First-principles data

- SrPdPO₅ (C2/c, #15): r²SCAN DOS within ~0.4 eV of EF 0.448 states/eV per atom
- Ta2NbWS8 (P3m1): optB88-vdW DOS within ~0.4 eV of EF 0.512 states/eV per atom
- Co₂NiPd₅ (P2/m, #10): mBEEF DOS within ~0.4 eV of EF 0.838 states/eV per atom, spin polarization near the Fermi level -59.22 %, maximum local spin moment 2.085 μ_B
- Sr₂IrGe (Amm2, #38), Irᵢ×, periodic cell with 32 atoms: OFR2 DOS within ~0.4 eV of EF 0.590 states/eV per atom
- Pt3Cu2Al10 (C2/m): GGA-PBEsol (remark: doubtful) DOS within ~0.4 eV of EF 0.359 states/eV per atom
- Pt3S2Se2Te2 (P3m1), P substituting for S (site 2 of 2), 1 in 8: OFR2 DOS within ~0.4 eV of EF 0.285 states/eV per atom
- Ta₄Mo₃Ir (Pmmm, #47), Vac_Ta× (next to 8 Mo), periodic cell with 32 atoms: r²SCAN DOS within ~0.4 eV of EF 0.625 states/eV per atom
- V₁₅Mn (Cmmm, #65), Ta_V (site 1 of 7), 1 in every 30 substituted: r2SCAN+rVV10 DOS within ~0.4 eV of EF 1.400 states/eV per atom
- Zr₃MoRu₂Si₃ (Cm, #8), Ta_Zr (site 1 of 2), 1 in every 9 substituted: r²SCAN DOS within ~0.4 eV of EF 0.353 states/eV per atom
- PtAu₁₅ (P6̄m2, #187), Vac_Au× (site 3 of 5), periodic cell with 32 atoms: GGA-PBEsol DOS within ~0.4 eV of EF 0.339 states/eV per atom
- W₂CoNi₂Si₄ (Imm2, #44): optB88-vdW DOS within ~0.4 eV of EF 0.515 states/eV per atom
- TaNb₃C₂N₂ (P6̄m2, #187), Vac_Nb× (next to 3 C and 3 N), periodic cell with 32 atoms: GGA-PBEsol DOS within ~0.4 eV of EF 0.330 states/eV per atom
- MgY₂N (P6₃/mmc, #194), Vac_Mg×, periodic cell with 32 atoms: r2SCAN+D3(BJ) DOS within ~0.4 eV of EF 0.811 states/eV per atom
- hexagonal PtSn, As_Sn, 1 in every 24 substituted: vdW-DF2 DOS within ~0.4 eV of EF 0.469 states/eV per atom
- MnNi₂Zn (P4/mmm, #123), Mo_Mn, 1 in every 8 substituted: r²SCAN (remark: doubtful: it relaxed to a cell whose proportions differ from the given one's by over 8%) DOS within ~0.4 eV of EF 0.402 states/eV per atom, spin polarization near the Fermi level -5.68 %, total spin moment ms of the cell 36.99 μ_B, maximum local spin moment 3.807 μ_B
- Ta₂Sn₃Se₁₀ (P1̄, #2), Bi_Sn (site 1 of 2), 1 in every 6 substituted: r2SCAN+rVV10 DOS within ~0.4 eV of EF 0.248 states/eV per atom